Computed values

1. a-GaZnO (Ga:Zn = 2:1), O atom (bonded to 2 Ga and 1 Zn; 3.68 Å from the defect) at an O vacancy (charge +2; the missing O was bonded to 2 Ga and 1 Zn; nearest metals Zn at 1.9 Å, Ga at 1.9 Å, Ga at 3.0 Å, Zn at 3.3 Å and Ga at 3.5 Å): r²SCAN (remark: such values missed their lab check; a learned potential made the glass) electric quadrupole coupling constant C_Q of the O-17 nucleus 5.40 MHz, asymmetry parameter of the nuclear quadrupole interaction 0.67
2. low-density amorphous InGaZnO4 (5.24 g/cm³), O atom (bonded to 2 Ga and 1 Zn; 2.50 Å from the defect) at an O vacancy with one H 3.1 Å away (charge -1; as H on metal; the missing O was bonded to 1 In, 2 Ga and 1 Zn; the metals nearest to the vacant site are Zn at 1.6 Å, In at 2.0 Å, Ga at 2.3 Å, In at 3.2 Å and Ga at 3.4 Å): LAK on r²SCAN geometries (remark: such values missed their lab check; a learned potential made the glass; it may ionize in a larger cell; metals trap two of the electrons, and in HSE06 such forms are almost never as stable as charge +1) electric quadrupole coupling constant C_Q of the O-17 nucleus 5.57 MHz
3. a-InGaO (In:Ga = 1:2), O atom (bonded to 3 Ga; to 1 In and 3 Ga without the defect; 3.42 Å from the defect) at an O vacancy (charge +2; the missing O was bonded to 3 In and 1 Ga; nearest metals Ga at 2.3 Å, In at 2.3 Å, In at 2.4 Å, In at 2.7 Å and Ga at 2.9 Å): HSE06 on r²SCAN geometries (remark: such values missed their lab check; a learned potential made the glass) electric quadrupole coupling constant C_Q of the O-17 nucleus 4.20 MHz
4. non-crystalline In–Ga–Zn oxide with [In]:[Ga]:[Zn] = 1:4:1, O atom (bonded to 2 In and 2 Ga at 1.91 to 2.31 Å), defect-free, quenched sample 4: LAK on r²SCAN geometries (remark: such values missed their lab check; a learned potential made the glass) electric quadrupole coupling constant C_Q of the O-17 nucleus -2.06 MHz
5. a-GaZnO (Ga:Zn = 5:1), O atom (bonded to 2 Ga and 1 Zn; 3.62 Å from the defect) at an O vacancy (charge +2; the missing O was bonded to 3 Ga; nearest metals Ga at 1.8 Å, Ga at 2.4 Å, Ga at 2.6 Å, Ga at 2.9 Å and Ga at 3.3 Å): r²SCAN (remark: such values missed their lab check; a learned potential made the glass; includes a lasting rearrangement of the glass) electric quadrupole coupling constant C_Q of the O-17 nucleus 5.35 MHz, asymmetry parameter of the nuclear quadrupole interaction 0.62
6. amorphous In-Ga-Zn oxide (In:Ga:Zn = 1:2:1), O atom (bonded to 1 In, 1 Ga and 1 Zn at 1.80 to 2.07 Å), defect-free, quenched sample 5: r²SCAN with semicore states (remark: such values missed their lab check; a learned potential made the glass) electric quadrupole coupling constant C_Q of the O-17 nucleus -5.13 MHz
7. amorphous In-Ga-Zn oxide (In:Ga:Zn = 4:2:3), O atom (neighbours Ga at 1.87 Å (which has 4 O), In at 2.13 Å (4 O), In at 2.28 Å (6 O), In at 2.40 Å (6 O); H at 2.15 Å; 2.15 Å from the defect) at an O vacancy with one H 2.2 Å away (charge -1; as H on metal; the missing O was bonded to 2 In and 2 Ga; the metals nearest to the vacant site are In at 1.5 Å, Zn at 1.7 Å, In at 2.3 Å, Ga at 2.8 Å and Ga at 3.7 Å): r²SCAN (remark: such values missed their lab check; a learned potential made the glass; metals trap two of the electrons, and in HSE06 such forms are almost never as stable as charge +1) electric quadrupole coupling constant C_Q of the O-17 nucleus 3.40 MHz, asymmetry parameter of the nuclear quadrupole interaction 0.88
8. non-crystalline In–Ga–Zn oxide with [In]:[Ga]:[Zn] = 3:2:1, O atom (bonded to 3 In and 1 Zn; 3.96 Å from the defect) at interstitial H (charge +1; as a hydroxyl; nearest metals In at 2.5 Å, Zn at 2.5 Å, Zn at 2.8 Å, In at 2.9 Å and In at 3.0 Å): HSE06 on r²SCAN geometries (remark: such values missed their lab check; a learned potential made the glass) electric quadrupole coupling constant C_Q of the O-17 nucleus -1.56 MHz
9. a-InGaO (In:Ga = 1:5), O atom (bonded to 3 Ga; 2.89 Å from the defect) at an O vacancy holding one H (charge +1; as H on metal; the missing O was bonded to 3 Ga; nearest metals Ga at 1.7 Å, Ga at 2.1 Å, Ga at 2.2 Å, Ga at 3.4 Å and Ga at 3.6 Å): r²SCAN (remark: such values missed their lab check; a learned potential made the glass; the structure isn't a minimum in HSE06) electric quadrupole coupling constant C_Q of the O-17 nucleus 6.11 MHz, asymmetry parameter of the nuclear quadrupole interaction 0.27
10. a-InZnO (In:Zn = 1:2), O atom (bonded to 2 In and 2 Zn; to 2 In and 3 Zn without the defect; 2.95 Å from the defect) at interstitial H (charge +1; as a hydroxyl; nearest metals Zn at 2.2 Å, In at 2.5 Å, In at 2.7 Å, Zn at 2.8 Å and Zn at 2.9 Å): HSE06 on r²SCAN geometries (remark: such values missed their lab check; a learned potential made the glass) electric quadrupole coupling constant C_Q of the O-17 nucleus 3.31 MHz
11. non-crystalline In–Ga–Zn oxide with [In]:[Ga]:[Zn] = 2:1:1, O atom (bonded to 2 In and 2 Zn at 1.93 to 2.20 Å), defect-free, quenched sample 8: LAK on r²SCAN geometries (remark: such values missed their lab check; a learned potential made the glass; the sign means little, as η is near 1) electric quadrupole coupling constant C_Q of the O-17 nucleus 0.65 MHz
12. a-InZnO (In:Zn = 5:1), O atom (bonded to 3 In and 1 Zn; 3.93 Å from the defect) at an O vacancy with one H 2.3 Å away (charge -1; as H on metal; the missing O was bonded to 1 In and 2 Zn; the metals nearest to the vacant site are Zn at 1.5 Å, Zn at 1.6 Å, In at 1.8 Å, In at 3.0 Å and In at 3.7 Å): LAK on r²SCAN geometries (remark: such values missed their lab check; a learned potential made the glass; it may ionize in a larger cell; metals trap two of the electrons, and in HSE06 such forms are almost never as stable as charge +1) electric quadrupole coupling constant C_Q of the O-17 nucleus 3.24 MHz
13. non-crystalline In–Ga–Zn oxide with [In]:[Ga]:[Zn] = 1:1:2, O atom (bonded to 1 Ga and 3 Zn; 3.33 Å from the defect) at an O vacancy (charge 0; the missing O was bonded to 2 Ga and 1 Zn; nearest metals Ga at 1.5 Å, Ga at 1.7 Å, Zn at 2.0 Å, Zn at 3.5 Å and Ga at 3.6 Å): LAK on r²SCAN geometries (remark: such values missed their lab check; a learned potential made the glass) electric quadrupole coupling constant C_Q of the O-17 nucleus -2.69 MHz
14. a-InZnO (In:Zn = 2:1), O atom (bonded to 4 In at 2.08 to 2.22 Å), defect-free, quenched sample 6: r²SCAN with semicore states (remark: such values missed their lab check; a learned potential made the glass) electric quadrupole coupling constant C_Q of the O-17 nucleus 1.72 MHz
15. non-crystalline In–Ga–Zn oxide with [In]:[Ga]:[Zn] = 3:1:1, O atom (bonded to 3 In and 1 Zn; 3.53 Å from the defect) at interstitial H (charge +1; as a hydroxyl; nearest metals In at 2.5 Å, Ga at 2.6 Å, Zn at 2.6 Å, In at 2.6 Å and In at 2.7 Å): r²SCAN (remark: such values missed their lab check; a learned potential made the glass) electric quadrupole coupling constant C_Q of the O-17 nucleus -1.42 MHz, asymmetry parameter of the nuclear quadrupole interaction 0.81
16. amorphous In-Zn oxide (In:Zn = 1:3), O atom (bonded to 1 In and 3 Zn; to 1 In and 2 Zn without the defect; 3.13 Å from the defect) at an O vacancy with one H 3.7 Å away (charge -1; as H on metal; the missing O was bonded to 4 Zn; the metals nearest to the vacant site are Zn at 1.3 Å, Zn at 1.7 Å, Zn at 1.7 Å, Zn at 2.8 Å and In at 3.3 Å): r²SCAN (remark: such values missed their lab check; a learned potential made the glass; it may ionize in a larger cell; metals trap two of the electrons, and in HSE06 such forms are almost never as stable as charge +1; includes a lasting rearrangement of the glass) electric quadrupole coupling constant C_Q of the O-17 nucleus 2.17 MHz, asymmetry parameter of the nuclear quadrupole interaction 0.67
17. non-crystalline In–Ga–Zn oxide with [In]:[Ga]:[Zn] = 4:1:1, O atom (neighbours In at 2.08 Å (which has 4 O), In at 2.19 Å (5 O), In at 2.22 Å (5 O); 2.12 Å from the defect) at an O vacancy with one H 4.0 Å away (charge -1; as H on metal; the missing O was bonded to 4 In; the metals nearest to the vacant site are In at 1.7 Å, In at 1.9 Å, In at 2.0 Å, Zn at 3.7 Å and Ga at 3.8 Å): LAK on r²SCAN geometries (remark: such values missed their lab check; a learned potential made the glass; metals trap two of the electrons, and in HSE06 such forms are almost never as stable as charge +1) electric quadrupole coupling constant C_Q of the O-17 nucleus 5.50 MHz, asymmetry parameter of the nuclear quadrupole interaction 0.15
18. a-GaZnO (Ga:Zn = 1:1), O atom (of a hydroxyl; neighbours Zn at 1.99 Å (which has 4 O), Zn at 2.03 Å (4 O), Zn at 2.10 Å (4 O); H at 1.007 Å; 1.01 Å from the defect) at interstitial H (charge -1; as a hydroxyl; nearest metals Zn at 2.4 Å, Zn at 2.4 Å, Zn at 2.5 Å, Zn at 2.6 Å and Ga at 2.7 Å): LAK on r²SCAN geometries (remark: such values missed their lab check; a learned potential made the glass; metals trap two of the electrons; includes a lasting rearrangement of the glass) electric quadrupole coupling constant C_Q of the O-17 nucleus -3.54 MHz, asymmetry parameter of the nuclear quadrupole interaction 0.26
19. amorphous Ga2O3, O atom (bonded to 3 Ga; 2.54 Å from the defect) at an O vacancy (charge +2; the missing O was bonded to 4 Ga; nearest metals Ga at 2.0 Å, Ga at 2.1 Å, Ga at 2.5 Å, Ga at 2.7 Å and Ga at 3.1 Å): HSE06 on r²SCAN geometries (remark: such values missed their lab check; a learned potential made the glass) electric quadrupole coupling constant C_Q of the O-17 nucleus 6.41 MHz
20. non-crystalline In–Ga–Zn oxide with [In]:[Ga]:[Zn] = 1:3:6, O atom (bonded to 1 Ga and 3 Zn; 3.29 Å from the defect) at interstitial H (charge -1; as a hydroxyl; nearest metals Zn at 2.5 Å, Ga at 2.5 Å, Zn at 2.5 Å, Ga at 2.7 Å and Zn at 3.0 Å): HSE06 on r²SCAN geometries (remark: such values missed their lab check; a learned potential made the glass; metals trap two of the electrons, and in HSE06 such forms are almost never as stable as charge +1; includes a lasting rearrangement of the glass) electric quadrupole coupling constant C_Q of the O-17 nucleus 2.37 MHz
21. non-crystalline In–Ga–Zn oxide with [In]:[Ga]:[Zn] = 2:3:1, O atom (bonded to 1 In and 2 Ga; to 2 Ga without the defect; 3.19 Å from the defect) at interstitial H (charge +1; as a hydroxyl; nearest metals Ga at 2.5 Å, In at 2.6 Å, Zn at 2.7 Å, In at 2.8 Å and Ga at 2.8 Å): LAK on r²SCAN geometries (remark: such values missed their lab check; a learned potential made the glass) electric quadrupole coupling constant C_Q of the O-17 nucleus 5.00 MHz
22. a-InGaO (In:Ga = 1:1), O atom (bonded to 2 In and 2 Ga at 1.97 to 2.28 Å), defect-free, quenched sample 7: LAK on r²SCAN geometries (remark: such values missed their lab check; a learned potential made the glass) electric quadrupole coupling constant C_Q of the O-17 nucleus -3.46 MHz
23. non-crystalline In–Ga–Zn oxide with [In]:[Ga]:[Zn] = 5:1:6, O atom (bonded to 1 Ga and 3 Zn; to 1 Ga and 2 Zn without the defect; 3.43 Å from the defect) at interstitial H (charge -1; as a hydroxyl; nearest metals In at 2.7 Å, Zn at 2.7 Å, Ga at 2.8 Å, Zn at 2.8 Å and Zn at 3.3 Å): HSE06 on r²SCAN geometries (remark: such values missed their lab check; a learned potential made the glass; it may ionize in a larger cell; metals trap two of the electrons, and in HSE06 such forms are almost never as stable as charge +1; the sign means little, as η is near 1) electric quadrupole coupling constant C_Q of the O-17 nucleus -3.15 MHz
24. non-crystalline In–Ga–Zn oxide with [In]:[Ga]:[Zn] = 3:1:2, O atom (bonded to 3 In and 1 Zn; 3.45 Å from the defect) at an O vacancy holding one H (charge -1; as H on metal; the missing O was bonded to 1 In and 2 Zn; nearest metals Zn at 1.8 Å, Zn at 2.0 Å, In at 2.1 Å, In at 3.3 Å and Ga at 3.4 Å): r²SCAN (remark: such values missed their lab check; a learned potential made the glass; it may ionize in a larger cell; metals trap two of the electrons, and in HSE06 such forms are almost never as stable as charge +1) electric quadrupole coupling constant C_Q of the O-17 nucleus -1.65 MHz, asymmetry parameter of the nuclear quadrupole interaction 0.74
25. a-InZnO (In:Zn = 1:5), O atom (bonded to 3 Zn; to 4 Zn without the defect; 2.51 Å from the defect) at interstitial H (charge +1; as a hydroxyl; nearest metals Zn at 2.4 Å, Zn at 2.4 Å, Zn at 2.6 Å, Zn at 2.6 Å and In at 2.7 Å): HSE06 on r²SCAN geometries (remark: such values missed their lab check; a learned potential made the glass) electric quadrupole coupling constant C_Q of the O-17 nucleus 3.39 MHz
26. amorphous Ga-Zn oxide (Ga:Zn = 1:5), O atom (bonded to 1 Ga and 2 Zn; 3.65 Å from the defect) at an O vacancy holding two H (charge +2; as one H on metal and a hydroxyl; the missing O was bonded to 2 Ga and 1 Zn; nearest metals Ga at 1.7 Å, Zn at 2.0 Å, Ga at 2.9 Å, Zn at 3.0 Å and Ga at 3.3 Å): HSE06 on r²SCAN geometries (remark: such values missed their lab check; a learned potential made the glass) electric quadrupole coupling constant C_Q of the O-17 nucleus 4.83 MHz
27. a-InGaO (In:Ga = 2:1), O atom (bonded to 3 In; 2.87 Å from the defect) at an O vacancy with one H 2.8 Å away (charge -1; as H on metal; the missing O was bonded to 2 In and 2 Ga; the metals nearest to the vacant site are In at 1.8 Å, Ga at 1.9 Å, In at 2.2 Å, Ga at 2.5 Å and Ga at 3.6 Å): r²SCAN (remark: such values missed their lab check; a learned potential made the glass; metals trap two of the electrons, and in HSE06 such forms are almost never as stable as charge +1; includes a lasting rearrangement of the glass) electric quadrupole coupling constant C_Q of the O-17 nucleus 4.86 MHz, asymmetry parameter of the nuclear quadrupole interaction 0.34
28. a-InZnO (In:Zn = 1:1), O atom (bonded to 3 In and 2 Zn; to 3 In without the defect; 3.49 Å from the defect) at an O vacancy with one H 4.1 Å away (charge -1; as H on metal; the missing O was bonded to 2 In and 2 Zn; the metals nearest to the vacant site are Zn at 1.6 Å, In at 1.8 Å, In at 2.5 Å, In at 3.1 Å and Zn at 3.3 Å): HSE06 on r²SCAN geometries (remark: such values missed their lab check; a learned potential made the glass; metals trap two of the electrons, and in HSE06 such forms are almost never as stable as charge +1) electric quadrupole coupling constant C_Q of the O-17 nucleus -0.55 MHz
29. a-InGaO (In:Ga = 3:1), O atom (bonded to 2 In and 1 Ga; 3.52 Å from the defect) at interstitial H (charge -1; as H on metal; nearest metals Ga at 1.6 Å, In at 2.4 Å, In at 3.1 Å, In at 3.3 Å and Ga at 3.6 Å): HSE06 on r²SCAN geometries (remark: such values missed their lab check; a learned potential made the glass; usually not the lowest form at this charge; includes a lasting rearrangement of the glass; the sign means little, as η is near 1) electric quadrupole coupling constant C_Q of the O-17 nucleus -4.57 MHz